Simulation summary

When the band of the C-H stretch of CH3 bonded to two Rh (the higher in wavenumber of 2 such; one mode per cell) at the reacting site before the step Me* + H* → CH4 (earlier: CH4 dissociates at a bond to H) on clean Rh(111) surface (cell area 1.0 nm²) is calculated with r2SCAN+rVV10 (remark: such values missed their lab check in r2SCAN+rVV10), the harmonic vibrational frequency is 2996 cm-1, the ν_anh (Morse estimate) is 2861 cm-1 and the harmonic frequency with H replaced by D is 2170 cm-1.